Crystal, Theory, Remark, Result
Mg(0001) on Mg-ended MgB2(0001) (aluminium diboride structure), r²SCAN+rVV10, -, work of separation 1.50 J/m^2; W_ad (capped at 2γ_metal) 1.33 J/m^2; contact angle θ 0 deg; interfacial distance 2.72 angstrom
ζ-Fe2N-type W2C(010) covered by hexagonal Zr(10-10), r²SCAN+rVV10, -, work of separation 5.40 J/m^2; shortest distance across the interface 2.12 angstrom; contact potential difference Φ(Zr) − Φ(W2C) -0.97 eV
Mo(110)/Sn-ended Ti2SnC(0001) (211 MAX structure) stack, r²SCAN+rVV10, -, work of separation 3.48 J/m^2; W_ad (capped at 2γ_metal) 3.48 J/m^2; contact angle θ 88 deg; interfacial distance 2.38 angstrom
Co(0001) on GeO2(0001) (quartz structure), r²SCAN+rVV10, this method failed a lab check: a work of adhesion's change between two substrates, work of separation 0.40 J/m^2; W_ad (capped at 2γ_metal) 0.40 J/m^2; contact angle θ 147 deg
Cu3Au(111) on BeAl2O4(100) (olivine structure), r²SCAN+rVV10, this method failed a lab check: a work of adhesion's change between two substrates, work of separation 1.59 J/m^2; W_ad (capped at 2γ_metal) 1.59 J/m^2; contact angle θ 91 deg
"tetragonal CuInSe2(110) covered by tetragonal InGaP2(112) [zincblende (110)], coincidence cell 2", r²SCAN+rVV10, -, work of separation 1.41 J/m^2; minimum film–substrate interatomic distance 2.22 angstrom; dipole-induced energy shift at the interface -0.07 eV
wurtz-stannite AgCd2GaS4(010) covered by hexagonal Mg(10-10), r²SCAN+rVV10, this method failed a lab check: work of separation, work of separation 0.94 J/m^2
NiAl(110)/Al2O3(0001) (corundum structure) stack, r²SCAN+rVV10, this method failed a lab check: a work of adhesion's change between two substrates, work of separation 1.44 J/m^2; W_ad (capped at 2γ_metal) 1.44 J/m^2; contact angle θ 106 deg
Os(0001)/PtSi(111) (MnP structure) stack, r²SCAN+rVV10, this method failed its lab check, work of separation 3.45 J/m^2; W_ad (capped at 2γ_metal) 3.45 J/m^2; contact angle θ 93 deg
CuZn(110) on Ta2O5(110) (B-type pentoxide structure), r²SCAN+rVV10, this method failed a lab check: a work of adhesion's change between two substrates, work of separation 0.87 J/m^2; W_ad (capped at 2γ_metal) 0.87 J/m^2; contact angle θ 118 deg
Co(0001)/LaInO3(001) (orthorhombic perovskite structure) stack, r²SCAN+rVV10, this method failed a lab check: a work of adhesion's change between two substrates, work of separation 1.77 J/m^2; W_ad (capped at 2γ_metal) 1.77 J/m^2; contact angle θ 108 deg
grossite CaAl4O7(100) covered by trigonal Ni2In3(10-10), r²SCAN+rVV10, this method failed a lab check: work of separation, work of separation 0.94 J/m^2
trigonal La2O2Se(01-11) covered by tetragonal NbP(101), r²SCAN+rVV10, this method failed a lab check: work of separation, work of separation 1.19 J/m^2
CaF2-type NiSi2(110) covered by cubic ScSb(100), r²SCAN+rVV10, -, work of separation 1.23 J/m^2; shortest distance across the interface 2.58 angstrom; contact potential difference Φ(ScSb) − Φ(NiSi2) -0.43 eV
cubic ZrN(100) covered by hexagonal Nb4AlC3(0001), r²SCAN+rVV10, -, work of separation 2.42 J/m^2; shortest distance across the interface 2.55 angstrom; contact potential difference Φ(Nb4AlC3) − Φ(ZrN) 2.38 eV
La2GeI2 bilayer (space group No. 166), r²SCAN+rVV10, -, work of separation 0.204 J/m^2; interlayer sliding stiffness 9.1 GPa/nm; gap between the layers' outermost nuclei 3.361 angstrom
β-BiF3(101) covered by orthorhombic PtSi(101), r²SCAN+rVV10, this method failed a lab check: work of separation, work of separation 0.72 J/m^2
cubic MgAg(110) covered by orthorhombic Ta3S2(010), r²SCAN+rVV10, -, work of separation 0.75 J/m^2; shortest distance across the interface 2.44 angstrom; contact potential difference Φ(Ta3S2) − Φ(MgAg) 0.74 eV
Pm-3m RuAl(110) on P6/mmm CoSn(10-10), r²SCAN+rVV10, -, work of separation 3.37 J/m^2; shortest distance across the interface 2.25 angstrom; contact potential difference Φ(RuAl) − Φ(CoSn) 0.48 eV
rock-salt NiO(100) covered by B2 PrHg(100), r²SCAN+rVV10, this method failed a lab check: work of separation, work of separation 2.63 J/m^2
R-3m YOF(01-12) on I41/a SrZnF4(112), r²SCAN+rVV10, -, work of separation 1.58 J/m^2; shortest distance across the interface 1.92 angstrom; dipole-induced potential shift at the interface 0.32 eV
"P-4m2 InGaSb2(112) [zincblende (110)] on I-42d ZnSnSb2(110), fit 2", r²SCAN+rVV10, -, work of separation 1.25 J/m^2; minimum film–substrate interatomic distance 2.61 angstrom; dipole-induced energy shift at the interface -0.09 eV
Pd(111) on CaWO4(001) (scheelite structure), r²SCAN+rVV10, this method failed a lab check: a work of adhesion's change between two substrates, work of separation 0.70 J/m^2; W_ad (capped at 2γ_metal) 0.70 J/m^2; contact angle θ 129 deg
Pt3Sn(111) on TiN(001) (rock salt structure), r²SCAN+rVV10, -, work of separation 2.13 J/m^2; W_ad (capped at 2γ_metal) 2.13 J/m^2; contact angle θ 76 deg; interfacial distance 2.44 angstrom